DFT results

- TiGe3C4 (P3m1, #156): DFT-PBEsol second-order elastic constant C13 75.87 GPa, second-order elastic constant C33 382.4 GPa, second-order elastic constant C44 61.39 GPa, polycrystalline Poisson's ratio ν (Hill average) 0.266, longitudinal sound speed in the polycrystalline material 7.608 km s⁻¹, polycrystalline transverse sound velocity 4.297 km s⁻¹
- ZrNbMo (Imma): DFT-PBEsol lowest zone-center optical phonon frequency (negative if imaginary) 141.4 cm^-1, electron-phonon mass enhancement parameter λ 0.391, electronic mean free path ℓ at room temperature 5.457 nm
- MgCdZn3O5 (R3m, #160): DFT-PBEsol ΔH_f -1.58 eV atom⁻¹
- CoCrO3 (R-3, #148): rVV10+U largest on-site spin moment 3.166 μB
- TiV2Mo (Fm-3m): DFT-PBEsol volume per atom 14.2 Å3/atom
- TiNbMoCu (F-43m), +0.5% biaxial strain in the (001) plane: TM volume per atom 15.4 Å3/atom
- 4H-ZnS (P63mc), at 5 GPa: GW (G0W0 from HSE06) theoretical lowest direct bandgap 4.174 eV; vs lab value: ZnS (4H, P63mc) at ambient pressure: band gap = 3.85 eV
- Ra2YMoO6 (Fm-3m, #225), -0.75% isotropic strain within the (001) plane: DFT (LDA) N(E) within ~0.2 eV of E_F 0.350 states/eV per atom
- PtPd (P6_3/mmc, #194), constrained to the PtAu lattice: BLYP N(E) within ~0.2 eV of E_F 2.399 states/eV per atom, mean Fermi speed 2.369 10⁵ m/s
- Li3As (P6_3/mmc, #194): DFT-PBEsol ΔH_f -0.71 eV atom⁻¹; vs lab value: formation enthalpy = -340 kJ/mol, or -0.881 eV/atom
- KLiF2 (C2/m): DFT-HSE06 theoretical band-gap energy 8.21 eV
- CaMgScIn (F-43m, #216): SOGGA incompressibility 48 GPa
- HfIr2Si2 (I4/mmm): DFT-HSE06 (remark: without LO-TO splitting) highest Γ-point phonon frequency 593 cm^-1
- TiPtSi (Pnma, #62): DFT-PBEsol volume per atom 14.5 Å3/atom
- CdHgSTe (Pmm2, #25): PET-OMAD-S (machine-learned potential) Hill shear modulus 12.71 GPa, isotropic Young's modulus in the Voigt–Reuss–Hill (VRH) scheme 35.04 GPa, polycrystalline Poisson's ratio ν (Hill average) 0.379, longitudinal sound speed in the polycrystalline material 3.126 km s⁻¹, polycrystalline transverse sound velocity 1.382 km s⁻¹, Debye temperature derived from elastic moduli 150.3 K
- W2Nb2Si7Ge (I4mm, #107): PET-MAD-S 1.6 (machine-learned potential) incompressibility 176 GPa
- V2Pt (Fmmm, #69), constrained to the V2Ni lattice: DFT-HSE06 theoretical band-gap energy 0.00 eV
- Ta3Ga3B (Imm2): PET-OMAD-S (machine-learned potential) ΔH_f -0.13 eV atom⁻¹
- Nb2PdC (R-3m, #166): DFT-PBEsol second-order elastic constant C13 143.4 GPa, second-order elastic constant C33 364.9 GPa, second-order elastic constant C44 68.80 GPa, polycrystalline Poisson's ratio ν (Hill average) 0.339, longitudinal sound speed in the polycrystalline material 5.992 km s⁻¹, polycrystalline transverse sound velocity 2.961 km s⁻¹
- MgPb2Sn2Se5 (R3m): optB86b-vdW (remark: doubtful: it includes the strain energy of another functional's geometry) ΔH_f -0.65 eV atom⁻¹
- SiSe2 (I-42d, #122), +3.6% (001) biaxial strain, out-of-plane dimension fixed: PET-OMat-S (machine-learned potential) E(ε) − E(0) 7.402 meV/atom, mean in-plane stress (negative in compression) 1.076 GPa
- CaSn2Sb (P4/mmm, #123), -4.5% isotropic strain within the (001) plane: MS-B86bl N(E) within ~0.2 eV of E_F 0.490 states/eV per atom, mean in-plane stress (negative in compression) -3.713 GPa
- Mo3Sb (Pm-3n, #223): DFT-PBEsol (remark: without LO-TO splitting) highest Γ-point phonon frequency 249 cm^-1
- Y2Se3 (R-3m, #166), constrained to the Sc2Se3 lattice: r2SCAN+D3(BJ) theoretical lowest direct bandgap 1.975 eV
- Ca2ZnAuN (P4/mmm, #123): SevenNet-l3i5 (machine-learned potential) second-order elastic constant C44 30.80 GPa, polycrystalline Poisson's ratio ν (Hill average) 0.279, longitudinal sound speed in the polycrystalline material 4.097 km s⁻¹, polycrystalline transverse sound velocity 2.267 km s⁻¹, Debye temperature derived from elastic moduli 280.4 K
- InAl4N5 (R-3m, #166), at p = 12 GPa: DFT-r2SCAN (remark: without LO-TO splitting) highest Γ-point phonon frequency 858 cm^-1
- AlBP2 (P-4m2), at 8 GPa: TPSSh theoretical band-gap energy 1.05 eV
- Cd2Zn5Te7 (R3m, #160): DFT-HSE06 theoretical band-gap energy 1.81 eV
- AgCu2SbTe4 (I-42m), -1.5% biaxial strain in the (110) plane: DFT-r2SCAN strain perpendicular to the (110) plane 1.357 %
- HfZrRh4 (F-43m): MACE-MPA-0 (machine-learned potential) volume per atom 16.6 Å3/atom
- BeZn3Hg2S5Se (Cm, #8): DFT-HSE06 mass density 5.506 g/cc, nearest-neighbor distance averaged over all atoms 2.320 angstrom, lattice constant a 17.14 angstrom, unit-cell edge length b 3.887 angstrom, unit-cell edge length c 7.894 angstrom, lattice parameter β (conventional cell) 104.1 degrees
- Ag2S3 (Fdd2, #43): DFT-r2SCAN lattice constant a 12.29 angstrom, unit-cell edge length b 16.59 angstrom, unit-cell edge length c 4.636 angstrom, mass density 4.385 g/cc, nearest-neighbor distance averaged over all atoms 2.237 angstrom